First-principles data

According to PBEsol, an unsupported nanowire of diameter 1.19 nm with its axis along [10-10], made of Co (P63/mmc) (46 atoms/cell) (remark: a lower magnetic state may have been missed) has a density of states at the Fermi level of 0.840 states/(eV atom).
According to r²SCAN+rVV10, O-adsorbed ZrN(100) (θ = 7.2 O/nm², initially adsorbate-free surface) (0.84 nm² slab cell) (remark: a rebuilt layer, which a real surface needn't reach; from a provisional projection; the slab may be too thin) has a mean O-Zr ICOHP (added O bonded to 3 Zr) of -4.19 eV and a mean O-Zr bond order ICOBI (added O bonded to 3 Zr) of 0.58.
At the harmonic transition-state theory on r²SCAN+rVV10//rev-vdW-DF2 level, the reaction Al(CH3CH(CH2)CH3)I2* → AlI2* + CH3CH(CH2)CH3* on Al/Cu-terminated θ-CuAl2(101) (remark: the same calculation in rev-vdW-DF2 missed its lab check on barriers) shows a log10 of the forward rate constant in s⁻¹ (200 °C) of 4.6, a log10 of the forward rate constant in s⁻¹ (300 °C) of 5.9, a log10 of the forward rate constant in s⁻¹ (400 °C) of 6.9, a log10 of the backward rate constant in s⁻¹ (300 °C, per site at unit coverages) of 8.5 and a log10 of the reaction probability per collision from the gas (300 °C) of 0.0.
At the r²SCAN-D4//ωB97X-D3(BJ) level, the gas-phase proton-transfer reaction Nb(CH3)3Cl2 + N2H4 → Nb(NH2NH)(CH3)2Cl2 + CH4 (remark: the same calculation in ωB97M-V missed its lab check on transition metals' reaction enthalpies) shows a reaction enthalpy at 298 K of -163.1 kJ/mol.
According to RPBE on r²SCAN geometries, a gallium dopant on a ruthenium site in RuAl (Pm-3m) (remark: not checked against measurements) has a solution energy (against bulk Ga and bulk Ru) of 0.48 eV.
At the r²SCAN on r²SCAN+rVV10 geometries level, a Cl atom (in Cl3Ti; bonded to Ti; Cl-Ti 2.19 Å) of the adsorbed product of the step TiCl4 → TiCl3* + Cl* on pristine p(2×2)-reconstructed Ge(100) with buckled dimers (adsorbed at an areal density of 0.78/nm²) (remark: the product may have lower forms; less sure, as electrons probably drifted into a level that the hole pulls down) shows a Bader charge of Cl (with the core hole, counting its charge) of 0.05 e and an adsorbate's gain of Bader electrons with the core hole (which overstates the charge transfer) of 0.37.
At the r²SCAN+rVV10 level, an O atom (bonded to C, and to Zn of the surface) of intact adsorbed HCOOH on wurtzite ZnO(10-10) fluorinated to 11.9 F/nm² (adsorbed at an areal density of 0.75/nm²) (remark: the surface is metastable, as it has a lower form; at best metastable, as a reacted form is lower) shows a bond length O-C of 1.23 Å, a bond length O-Zn (to the surface) of 2.11 Å and a height above the adsorbate-free surface's top heavy atom of -0.3 Å.
At the LDA level, tetragonal HfO2:La,V (P42/nmc, 9.38% La and 9.38% V relative to all cations) (fully relaxed, single Hf26La3V3O64 SQS) (remark: not checked against measurements; the tetragonal cell is distorted, and is tetragonal only on average) shows a mean optical permittivity of 5.43.
At the r²SCAN level, a Zn atom (bonded to 4 O; 3.22 Å from the defect) at an O vacancy (charge 0; the missing O was bonded to 4 Zn; nearest metals Zn at 1.5 Å, Zn at 1.6 Å, Zn at 1.7 Å, Zn at 2.9 Å and Zn at 3.2 Å) in a-InGaZnO (In:Ga:Zn = 5:1:6) (remark: such values missed their lab check; a learned potential made the glass) shows a quadrupole coupling C_Q of ⁶⁷Zn of 23.5 MHz and a field-gradient asymmetry η of 0.72.
At the r²SCAN on HSE06 geometries level, a calcium dopant on an aluminum site complexed with a calcium dopant on an aluminum site in wurtzite AlN (charge +1, spin 3/2, about C1 symmetry, nucleus: Al with 4 N at 1.85 to 1.90 Å, 3.54 Å from the atom with the most spin) (remark: the ground state is unsure; the isotropic part lacks core polarization) shows an isotropic ²⁷Al hyperfine coupling a of -9.30 MHz and an axial ²⁷Al hyperfine coupling b (A∥ = a + 2b) of 0.21 MHz.
At the ωB97M-V//r²SCAN+rVV10 level, EtSH adsorbed on bare Si(111), with adatoms and rest atoms (2×2) (molecular adsorption, coverage 0.65 nm⁻²) (remark: the same calculation in r2SCAN+rVV10 missed its lab check; at best metastable, as a reacted form is lower in r2SCAN+rVV10) shows an adsorption energy (negative if bound) of -0.82 eV.
According to r²SCAN+rVV10, hexagonal La2O3(0001) dosed from the pristine state to 5.8 adsorbed HBr per nm² (1.20 nm² slab cell) (remark: a rebuilt layer, which a real surface needn't reach; from a provisional projection) has a mean ICOHP of the intact back bonds to O before the modification (surface La bonded to 2 Br of the added atoms) of -3.37 eV and a mean ICOHP of the intact back bonds to O after the modification (surface La bonded to 2 Br of the added atoms) of -2.94 eV.